Simulation summary

We ran rev-vdW-DF2 on HfPt5 [Cmmm, No. 65] and found that its electronic DOS in a window of about ±0.2 eV centered on the Fermi energy is 0.749 states/eV per atom.
When NiGe3Se2Te2 [Cm, No. 8] (with the lattice vectors of SnGe3Se2Te2) is calculated with HSE, the electronic DOS in a window of about ±0.2 eV centered on the Fermi energy is 0.132 states/eV per atom.
We ran optB86b-vdW on CdZrIrNi [F-43m] and found that its electronic DOS in a window of about ±0.2 eV centered on the Fermi energy is 0.642 states/eV per atom and its mean Fermi velocity ⟨vF⟩ is 4.355 10⁵ m/s.
When WNbCSn [P-3m1, No. 164] is calculated with r²SCAN, the electronic DOS in a window of about ±0.2 eV centered on the Fermi energy is 0.538 states/eV per atom.
We ran r²SCAN on ZrAuZn2 [Fm-3m] and found that its electronic DOS in a window of about ±0.2 eV centered on the Fermi energy is 0.467 states/eV per atom, its mean Fermi velocity ⟨vF⟩ is 4.819 10⁵ m/s, its isotropically averaged Drude plasma energy is 4.610 eV and its direction-averaged ρλ is 12.87 10⁻¹⁶ Ω m².
We ran AM05 on TiNb2CN2 [P-3m1, No. 164] and found that its electronic DOS in a window of about ±0.2 eV centered on the Fermi energy is 0.430 states/eV per atom.
When Zr2InB2 [Cmmm, No. 65] is calculated with HSE, the electronic DOS in a window of about ±0.2 eV centered on the Fermi energy is 0.259 states/eV per atom, the G_Hill is 89.31 GPa, the VRH Young's modulus is 214.7 GPa, the Poisson's ratio (Voigt–Reuss–Hill average) is 0.202, the speed of sound (longitudinal, polycrystalline) is 5.857 km/s and the polycrystalline shear wave velocity is 3.580 km/s.
We ran HSE on TiTaW2Si2 [Fmm2, No. 42] and found that its electronic DOS in a window of about ±0.2 eV centered on the Fermi energy is 0.559 states/eV per atom.
When Sc3Te2Se [P-3m1, No. 164] (under uniaxial strain of -1.5% in the [0001] direction) is calculated with rev-vdW-DF2, the electronic DOS in a window of about ±0.2 eV centered on the Fermi energy is 0.766 states/eV per atom, the strain energy per atom is 0.895 meV atom⁻¹ and the applied uniaxial stress (σ > 0 for tension) is -0.790 GPa.
When TiMo2TaSi4 [Pmm2, No. 25] is calculated with GGA-PBEsol, the electronic DOS in a window of about ±0.2 eV centered on the Fermi energy is 0.473 states/eV per atom, the G_Hill is 64.70 GPa, the VRH Young's modulus is 174.3 GPa, the Poisson's ratio (Voigt–Reuss–Hill average) is 0.347, the speed of sound (longitudinal, polycrystalline) is 6.049 km/s and the polycrystalline shear wave velocity is 2.925 km/s.
When VMo3 [P4/mmm] is calculated with HSE, the electronic DOS in a window of about ±0.2 eV centered on the Fermi energy is 0.403 states/eV per atom, the mean Fermi velocity ⟨vF⟩ is 7.183 10⁵ m/s, the G_Hill is 120.1 GPa, the VRH Young's modulus is 314.1 GPa, the elastic modulus C11 is 420.4 GPa and the elastic modulus C12 is 240.2 GPa.
When TiNb2Al2 [P4/mbm] is calculated with r²SCAN, the electronic DOS in a window of about ±0.2 eV centered on the Fermi energy is 0.731 states/eV per atom.
When SrRu2As2 [I4/mmm, No. 139] is calculated with GGA-PBEsol, the electronic DOS in a window of about ±0.2 eV centered on the Fermi energy is 0.341 states/eV per atom.
We ran HSE12s on CaAuZn2Sn [I4mm] and found that its electronic DOS in a window of about ±0.2 eV centered on the Fermi energy is 0.367 states/eV per atom.
When Zr2N2Te [P63/mmc, No. 194] (at 15 GPa) is calculated with r²SCAN, the electronic DOS in a window of about ±0.2 eV centered on the Fermi energy is 0.063 states/eV per atom.
When ScRhCuAl [F-43m, No. 216] is calculated with r²SCAN, the electronic DOS in a window of about ±0.2 eV centered on the Fermi energy is 0.521 states/eV per atom, the mean Fermi velocity ⟨vF⟩ is 5.604 10⁵ m/s, the isotropically averaged Drude plasma energy is 5.526 eV and the direction-averaged ρλ is 9.542 10⁻¹⁶ Ω m².